DFT results

Within a calculation of effective masses (r2SCAN on HSE06's structure, without spin-orbit coupling), LuZn3N3 in P63/mmc, hexagonal is found to have an effective hole mass m_h* along the direction of smallest mass of 0.60 m₀, a hole effective mass in the heaviest direction of 3.31 m₀, an energy separation to the next band at the valence band maximum of 0.00 eV, a closest approach in energy of the next band to the lowest conduction band in the vicinity of the CBM of 1.10 eV, a minimum splitting between the top two valence bands near the VBM of 0.00 eV and an average effective mass of the heavier carrier (r2SCAN) of 0.83 m₀. Within a calculation of effective masses (r2SCAN on HSE06+D3's structure, without spin-orbit coupling), Sn2TeI2 in R-3m, rhombohedral is found to have an effective hole mass m_h* along the direction of smallest mass of 0.19 m₀, a hole effective mass in the heaviest direction of 0.56 m₀, a hole DOS mass of 0.26 m₀, an energy separation to the next band at the valence band maximum of 1.85 eV and a minimum splitting between the top two valence bands near the VBM of 1.52 eV. SnGe2O6 in P312 was studied in a calculation of effective masses (r2SCAN on HSE06's structure, without spin-orbit coupling), where its effective hole mass m_h* along the direction of smallest mass equals 0.51 m₀, its hole effective mass in the heaviest direction equals 7.98 m₀, its energy separation to the next band at the valence band maximum equals 0.80 eV, its minimum vertical separation between the two lowest conduction bands near the CBM (r2SCAN) equals 5.00 eV and its minimum splitting between the top two valence bands near the VBM equals 0.43 eV. Within a calculation of effective masses (r2SCAN on HSE06's structure, without spin-orbit coupling), Sr2MgWO6 in I4/m, tetragonal is found to have an effective hole mass m_h* along the direction of smallest mass of 1.37 m₀, a hole effective mass in the heaviest direction of 3.18 m₀, an energy separation to the next band at the valence band maximum of 0.25 eV, a closest approach in energy of the next band to the lowest conduction band in the vicinity of the CBM of 0.35 eV and a minimum splitting between the top two valence bands near the VBM of 0.00 eV. Within a calculation of effective masses (r2SCAN on HSE06's structure, without spin-orbit coupling), CdSnTeO6 in R3 is found to have an effective hole mass m_h* along the direction of smallest mass of 7.77 m₀, a hole effective mass in the heaviest direction of 8.65 m₀, an energy separation to the next band at the valence band maximum of 0.15 eV, a closest approach in energy of the next band to the lowest conduction band in the vicinity of the CBM of 4.10 eV and a minimum splitting between the top two valence bands near the VBM of 0.00 eV. Within a calculation of effective masses (r2SCAN on HSE06's structure, without spin-orbit coupling), Cd2SeS in Pmc21, orthorhombic is found to have an effective hole mass m_h* along the direction of smallest mass of 0.62 m₀, a hole effective mass in the heaviest direction of 1.66 m₀, an energy separation to the next band at the valence band maximum of 0.04 eV, a closest approach in energy of the next band to the lowest conduction band in the vicinity of the CBM of 1.46 eV, a minimum splitting between the top two valence bands near the VBM of 0.00 eV and a magnitude of the exchange splitting of the conduction band edge of 0.00 eV. Within a calculation of effective masses (r2SCAN on HSE06's structure, without spin-orbit coupling), InAlTeO6 in R3, rhombohedral is found to have an effective hole mass m_h* along the direction of smallest mass of 3.09 m₀, a hole effective mass in the heaviest direction of 10.04 m₀, an energy separation to the next band at the valence band maximum of 0.29 eV, a minimum vertical separation between the two lowest conduction bands near the CBM (r2SCAN) of 4.43 eV and a minimum splitting between the top two valence bands near the VBM of 0.02 eV. Within a calculation of effective masses (r2SCAN on HSE06's structure, without spin-orbit coupling), SrGa2SnO6 in C2/m, monoclinic is found to have an effective hole mass m_h* along the direction of smallest mass of 2.81 m₀, a hole effective mass in the heaviest direction of 11.3 m₀, an energy separation to the next band at the valence band maximum of 0.24 eV, a closest approach in energy of the next band to the lowest conduction band in the vicinity of the CBM of 3.23 eV and a minimum splitting between the top two valence bands near the VBM of 0.00 eV. Within a calculation of effective masses (r2SCAN on HSE06+D3's structure, without spin-orbit coupling), Te2IBr in C2/m, monoclinic is found to have an effective hole mass m_h* along the direction of smallest mass of 0.47 m₀, a hole effective mass in the heaviest direction of 2.43 m₀, an energy separation to the next band at the valence band maximum of 0.17 eV, a closest approach in energy of the next band to the lowest conduction band in the vicinity of the CBM of 0.23 eV, a minimum splitting between the top two valence bands near the VBM of 0.09 eV and an average effective mass of the heavier carrier (r2SCAN) of 0.85 m₀. BiInO3 in Pna21, orthorhombic was studied in a calculation of effective masses (r2SCAN on HSE06's structure, without spin-orbit coupling), where its effective hole mass m_h* along the direction of smallest mass equals 2.55 m₀, its hole effective mass in the heaviest direction equals 4.24 m₀, its energy separation to the next band at the valence band maximum equals 0.00 eV, its closest approach in energy of the next band to the lowest conduction band in the vicinity of the CBM equals 0.00 eV, its minimum splitting between the top two valence bands near the VBM equals 0.00 eV and its magnitude of the exchange splitting of the conduction band edge equals 0.00 eV. pseudocubic CdIn2Se4 was studied in a calculation of effective masses (r2SCAN on HSE06+D3's structure, without spin-orbit coupling), where its effective hole mass m_h* along the direction of smallest mass equals 0.84 m₀, its hole effective mass in the heaviest direction equals 1.20 m₀, its energy separation to the next band at the valence band maximum equals 0.34 eV, its closest approach in energy of the next band to the lowest conduction band in the vicinity of the CBM equals 1.26 eV and its minimum splitting between the top two valence bands near the VBM equals 0.00 eV. CaCu2O2 in I41/amd, tetragonal was studied in a calculation of effective masses (r2SCAN on HSE06's structure, without spin-orbit coupling), where its effective hole mass m_h* along the direction of smallest mass equals 1.34 m₀, its hole effective mass in the heaviest direction equals 4.52 m₀, its energy separation to the next band at the valence band maximum equals 0.00 eV, its closest approach in energy of the next band to the lowest conduction band in the vicinity of the CBM equals 0.23 eV and its minimum splitting between the top two valence bands near the VBM equals 0.00 eV. YCd2GaS4 in P-3m1 was studied in a calculation of effective masses (r2SCAN on HSE06's structure, without spin-orbit coupling), where its effective hole mass m_h* along the direction of smallest mass equals 0.84 m₀, its hole effective mass in the heaviest direction equals 1.18 m₀, its energy separation to the next band at the valence band maximum equals 1.31 eV, its closest approach in energy of the next band to the lowest conduction band in the vicinity of the CBM equals 1.38 eV and its minimum vertical separation between the two highest valence bands near the VBM (r2SCAN) equals 0.98 eV. Within a calculation of effective masses (r2SCAN on HSE06+D3's structure, without spin-orbit coupling), AuAlS3 in Pmma is found to have an effective hole mass m_h* along the direction of smallest mass of 0.48 m₀, a hole effective mass in the heaviest direction of 5.95 m₀, an energy separation to the next band at the valence band maximum of 0.44 eV, a closest approach in energy of the next band to the lowest conduction band in the vicinity of the CBM of 0.74 eV, a minimum splitting between the top two valence bands near the VBM of 0.39 eV and a magnitude of the exchange splitting of the conduction band edge of 0.00 eV. Within a calculation of effective masses (r2SCAN on HSE06+D3's structure, without spin-orbit coupling), CsSrAs in Pnma is found to have an effective hole mass m_h* along the direction of smallest mass of 2.05 m₀, a hole effective mass in the heaviest direction of 4.53 m₀, an energy separation to the next band at the valence band maximum of 0.04 eV, a closest approach in energy of the next band to the lowest conduction band in the vicinity of the CBM of 0.23 eV and a minimum splitting between the top two valence bands near the VBM of 0.00 eV. YSbO4 in P2/c was studied in a calculation of effective masses (r2SCAN on HSE06's structure, without spin-orbit coupling), where its effective hole mass m_h* along the direction of smallest mass equals 2.30 m₀, its hole effective mass in the heaviest direction equals 5.37 m₀, its energy separation to the next band at the valence band maximum equals 0.11 eV, its closest approach in energy of the next band to the lowest conduction band in the vicinity of the CBM equals 1.97 eV, its minimum splitting between the top two valence bands near the VBM equals 0.00 eV and its magnitude of the exchange splitting of the conduction band edge equals 0.00 eV.